Simulation summary

r²SCAN, static, by perturbation theory run on TeO2 (space group #19) finished: static Kurtz–Perry effective NLO coefficient dKP = 0.64 pm/V, max. static d_eff (all polarizations parallel) = 0.87 pm/V
r2SCAN run on LiNbTe2 (space group #164) finished: α_sol (flat surface) = 65 %, LSPR quality factor −ε′/ε″ (λ = 633 nm) = 0.00, 633 nm reflectivity = 32 %, luminous transmittance in daylight (10 nm film) = 53 %, variation of reflectance R with polarisation at 633 nm = 15 points, ratio of the second-largest to the largest principal plasma energy = 0.97